First-principles data

With r2SCAN+rVV10//rev-vdW-DF2, we obtain for the Ir(cod)(Cp)* → Ir(cyclo-CCH₂CH₂CHCHCH₂CH₂CH)(Cp)* + H* step on Ir(100) (cod: 1,5-cyclooctadiene) (remark: the same calculation in rev-vdW-DF2 missed its lab check) a reaction barrier measured from the adsorbed reactant of 0.84 eV and a transition-state energy relative to the gas-phase reactant of -1.37 eV.

Calculations on the reaction Ru(cymene)(tmm)* → Ru(cyclo[C(CH(CH3)2)CHCHC(CH2)CHCH])(tmm)* + H* on Ru(0001) precovered with 7.5 CO per nm² (1.59 nm² cell, cymene: p-cymene, tmm: trimethylenemethane) with RPBE//rev-vdW-DF2 (remark: the reactant is unbound in this method, so this means little) yield a reaction barrier measured from the adsorbed reactant of 2.13 eV.

Calculations on the dissociation of adsorbed RhCl(PF₃)₂ into adsorbed Rh(PF₃)₂ and Cl on O-precovered Rh(111) (5.1 O atoms per nm²) (1.57 nm² cell) with rev-vdW-DF2 (remark: this method missed its lab check on clean surfaces' barriers; the barrier may be too high, as the path starts above the reactants' lowest state) yield a reaction barrier measured from the adsorbed reactant of 0.43 eV, a transition-state energy relative to the gas-phase reactant of -2.23 eV and a ΔΔE_TS (covered − clean, each vs. gas phase) of 1.02 eV.

Calculations on the dissociation of adsorbed H₂O into adsorbed OH and H on Cl-precovered Mo(321) (7.2 Cl atoms per nm²) (1.11 nm² cell) with r2SCAN+rVV10//rev-vdW-DF2 (remark: the same calculation in rev-vdW-DF2 missed its lab check on clean surfaces' barriers) yield a reaction barrier measured from the adsorbed reactant of 0.34 eV, a reverse barrier referenced to the products adsorbed separately of 1.77 eV and a ΔΔE_TS (covered − clean, each vs. gas phase) of 0.06 eV.